According to r2SCAN + Boltzmann transport with a constant mean free path, In2Bi in No. 194 (structure optimized with r2SCAN) (remark: this method missed its lab check; without dispersion, so weakly bound layers or chains may lie too far apart) has a 295 K Hall concentration (unsigned, from the mean Hall coefficient) of 1.51 ×10²² cm⁻³ and a Hall mobility at 295 K normalized to a 1 nm mean free path of 3.02 cm²/Vs.

According to r2SCAN + Boltzmann transport with a constant mean free path, Ni6Si2B in No. 189 (structure optimized with r2SCAN) (remark: this method missed its lab check; so anisotropic that a polycrystal's value can lie far from the mean) has a 295 K Hall concentration (unsigned, from the mean Hall coefficient) of 8.62 ×10²² cm⁻³ and a Hall mobility at 295 K normalized to a 1 nm mean free path of 0.633 cm²/Vs.